First-principles data

We ran r2SCAN+SOC on Ni₃RhZn [P2₁/m, no. 11] and found that its Rh orbital magnetic moment (spin quantization axis along [1 0 −0.21]) is 0.048 μ_B and its μ_orb of Rh (spins ∥ b) is 0.036 μ_B.

We ran r2SCAN+SOC on ZrMnAs₂ [P4/nmm, no. 129] and found that its μ_orb of Mn (spins ∥ c) is 0.024 μ_B, its Zr orbital moment for magnetization along the a axis is -0.007 μ_B and its Mn orbital moment for magnetization along the a axis is 0.023 μ_B.